First-principles data

bare TiN(100), reaction RuCpEt(CO)2 → Ru(C5H5)(CO)2* + Et* (RuCpEt(CO)2 = dicarbonyl(cyclopentadienyl)(ethyl)ruthenium) at a full inhibitor layer of acetic acid (bound by AcOH → C2H3O2* + ½ H2; 5.6 per nm²), 1.78 nm² cell
functional: optB88-vdW//r2SCAN+rVV10
remark: not checked against measurements; an unconfirmed saddle
transition-state energy (relative to the separated reactants): 1.85 eV
activation barrier (from the adsorbed state): 2.44 eV
shift of the transition-state energy by the inhibitor (inhibited less uninhibited surface, each at its best site): 2.14 eV

rutile SnO2(110) terminated by 4.7 terminal and 4.7 bridging OH groups per nm², reaction O-H* + Ru(EtCp)2 → O-Ru(EtCp)* + EtCpH (Ru(EtCp)2 = bis(ethylcyclopentadienyl)ruthenium) at a full inhibitor layer of (dimethylamino)trimethylsilane (bound by SiMe3(NMe2) + H* → SiC3H9* + C2H7N; 2.3 per nm²), in-plane cell area 1.29 nm²
functional: r2SCAN+rVV10
remark: not checked against measurements; from a constrained structure, not a true saddle; its electronic state is in doubt; sensitive to the slab's thickness
transition-state energy (relative to the separated reactants): 5.47 eV
activation barrier (from the adsorbed state): 5.98 eV
shift of the transition-state energy by the inhibitor (inhibited less uninhibited surface, each at its best site): 4.15 eV

clean (110) surface of molybdenum, reaction [C5H14NSi]* + Ta(NtBu)(NMe2)3 → NMe2* + [C5H14NSi]Ta(NtBu)(NMe2)2* (Ta(NtBu)(NMe2)3 = (tert-butylimido)tris(dimethylamido)tantalum) at a full inhibitor layer of (dimethylamino)trimethylsilane (bound by SiMe3(NMe2) → SiC5H14N* + ½ H2; 2.0 per nm²), in-plane cell area 1.54 nm²
functional: optB88-vdW//r2SCAN+rVV10
remark: not checked against measurements; an unconfirmed saddle
transition-state energy (relative to the separated reactants): 1.43 eV
activation barrier (from the adsorbed state): 2.37 eV

a-SiO2 slab with 4.1 surface OH per nm², reaction CCTBA → Co2(CO)5(C6H10)* + CO (CCTBA = dicobalt hexacarbonyl tert-butylacetylene) at a full inhibitor layer of (dimethylamino)trimethylsilane (bound by SiMe3(NMe2) + H* → SiC3H9* + C2H7N; 2.8 per nm²), less one molecule per cell,, in-plane cell area 1.45 nm²
functional: optB88-vdW//r2SCAN+rVV10
remark: not checked against measurements; from a constrained structure, not a true saddle; one patch of a glass that a learned potential made; the slab has a lower form
transition-state energy (relative to the separated reactants): 0.34 eV
activation barrier (from the adsorbed state): 1.52 eV
shift of the transition-state energy by the inhibitor (inhibited less uninhibited surface, each at its best site): 0.08 eV

bare Cu(111), reaction Ru(tmm)(CO)3 → Ru(tmm)(CO)2* + CO* (Ru(tmm)(CO)3 = tricarbonyl(trimethylenemethane)ruthenium) at a full inhibitor layer of 1,3-diisopropylimidazol-2-ylidene (bound by IiPr → IiPr*; 1.3 per nm²), 1.48 nm² cell
functional: r2SCAN+rVV10
remark: not checked against measurements; the inhibitors move aside, over an unknown barrier; the top may be a constrained point on the way into the layer
transition-state energy (relative to the separated reactants): 0.29 eV
shift of the transition-state energy by the inhibitor (inhibited less uninhibited surface, each at its best site): 0.91 eV

bare W(110), reaction Si(OH)(OtBu)3 → Si(OtBu)3* + OH* (Si(OH)(OtBu)3 = tris(tert-butoxy)(hydroxy)silane) at a full inhibitor layer of (dimethylamino)trimethylsilane (bound by SiMe3(NMe2) → SiC5H14N* + ½ H2; 2.0 per nm²), 1.48 nm² cell
functional: rev-vdW-DF2//r2SCAN+rVV10
remark: not checked against measurements; an unconfirmed saddle; its electronic state is in doubt
transition-state energy (relative to the separated reactants): 2.50 eV
activation barrier (from the adsorbed state): 3.28 eV
shift of the transition-state energy by the inhibitor (inhibited less uninhibited surface, each at its best site): 4.01 eV

wurtzite-type CoO(0001) surface with a bridging OH coverage of 5.7 nm⁻² (model of the native oxide of Co), reaction Ru(tmm)(CO)3 → Ru(tmm)(CO)2* + CO (Ru(tmm)(CO)3 = tricarbonyl(trimethylenemethane)ruthenium) at a full inhibitor layer of butylphosphonic acid (bound by BuPO3H2 → PC4H10O3* + H*; 2.8 per nm²), in-plane cell area 1.40 nm²
functional: r2SCAN+rVV10
remark: not checked against measurements
transition-state energy (relative to the separated reactants): 1.81 eV
activation barrier (from the adsorbed state): 2.43 eV
shift of the transition-state energy by the inhibitor (inhibited less uninhibited surface, each at its best site): 1.12 eV

a-TiO2 slab with 4.1 surface OH per nm², reaction Ru(acac)2(CO)2 → RuC12H14O6* (in which its C bonds to the surface's O; Ru(acac)2(CO)2 = bis(acetylacetonato)dicarbonylruthenium), in-plane cell area 1.46 nm²
functional: ωB97M-V//r2SCAN+rVV10
remark: r2SCAN+rVV10 missed its lab check on barriers; one patch of a glass that a learned potential made
transition-state energy (relative to the separated reactants): -0.02 eV

a-HfO2 slab with 6.7 surface OH per nm², reaction O-H* + HfCp(OMe)3 → O-Hf(C5H5)(OMe)2* + MeOH (HfCp(OMe)3 = (cyclopentadienyl)trimethoxohafnium) at a full inhibitor layer of (dimethylamino)trimethylsilane (bound by SiMe3(NMe2) + H* → SiC3H9* + C2H7N; 2.5 per nm²), less one molecule per cell,, in-plane cell area 1.19 nm²
functional: optB88-vdW//r2SCAN+rVV10
remark: not checked against measurements; one patch of a glass that a learned potential made
transition-state energy (relative to the separated reactants): -0.79 eV
activation barrier (from the adsorbed state): 0.86 eV
shift of the transition-state energy by the inhibitor (inhibited less uninhibited surface, each at its best site): 1.07 eV
reaction energy (from the separated reactants to the separated products): -0.30 eV

clean (0001) surface of ruthenium, reaction C8H17S* + H2 → OctSH + H* at a full inhibitor layer of 1-octanethiol (bound by OctSH → C8H17S* + ½ H2; 5.7 per nm²), in-plane cell area 1.57 nm²
functional: RPBE//r2SCAN+rVV10
remark: r2SCAN+rVV10 missed its lab check on layers' densities and losses; a lower path may exist
transition-state energy (relative to the separated reactants): 1.19 eV
largest barrier from a minimum on the path itself: 1.29 eV

bare cubic TaN(100), distorted, reaction [C6H5N]H* + Hf(NMe2)4 → [C6H5N]Hf(NMe2)3* + HNMe2 (Hf(NMe2)4 = tetrakis(dimethylamido)hafnium) at a full inhibitor layer of aniline (bound by aniline → C6H6N* + ½ H2; 3.9 per nm²), in-plane cell area 1.54 nm²
functional: r2SCAN+rVV10
remark: not checked against measurements; from a constrained structure, not a true saddle; its electronic state is in doubt; the ideal slab's distortion is peculiar to this cell
transition-state energy (relative to the separated reactants): 3.61 eV
activation barrier (from the adsorbed state): 4.44 eV

amorphous Al2O3 with 7.2 OH per nm², carrying the product of O-H* + RuCp2 → O-Ru(C5H5)* + CpH, reaction Ru(C5H5)* + H2 → RuH(C5H5)* + H* (with that H on an atom that held the fragment), 1.11 nm² cell
functional: optB88-vdW//r2SCAN+rVV10
remark: not checked against measurements; one patch of a glass that a learned potential made; the slab has a lower form
transition-state energy (relative to the separated reactants): 0.92 eV
reaction energy (from the separated reactants to the adsorbed products): 0.29 eV

clean (0001) surface of cobalt, reaction Ru(acac)3 → Ru(acac)2* + acac* (Ru(acac)3 = tris(acetylacetonato)ruthenium), in-plane cell area 1.47 nm²
functional: rev-vdW-DF2//r2SCAN+rVV10
remark: r2SCAN+rVV10 missed its lab check on barriers; from a constrained structure, not a true saddle
transition-state energy (relative to the separated reactants): -1.87 eV

bare Pt(111), reaction Ru(EtCp)(NC4H4) → C11H12NRu* + H* (by C-H scission; Ru(EtCp)(NC4H4) = (ethylcyclopentadienyl)(pyrrolyl)ruthenium), 1.07 nm² cell
functional: r2SCAN+rVV10
remark: this method missed its lab check on barriers; its electronic state is in doubt
transition-state energy (relative to the separated reactants): -2.32 eV
largest barrier from a minimum on the path itself: 0.88 eV

a-Si3N4 surface bearing 4.3 NH2 groups and 4.3 NH groups per nm², reaction N-H* + Ru(EtCp)2 → N-Ru(EtCp)* + EtCpH (Ru(EtCp)2 = bis(ethylcyclopentadienyl)ruthenium) at a full inhibitor layer of pinacolborane (bound by HBpin + H* → BC6H12O2* + H2; 1.7 per nm²), less one molecule per cell,, in-plane cell area 1.16 nm²
functional: r2SCAN+rVV10
remark: not checked against measurements; its edge-sharing tetrahedra may be unusually reactive; one patch of a glass that a learned potential made; the slab has a lower form
transition-state energy (relative to the separated reactants): 1.31 eV
activation barrier (from the adsorbed state): 2.44 eV
shift of the transition-state energy by the inhibitor (inhibited less uninhibited surface, each at its best site): -0.30 eV
reaction energy (from the separated reactants to the adsorbed products): 0.97 eV
reaction energy (from the separated reactants to the separated products): 2.08 eV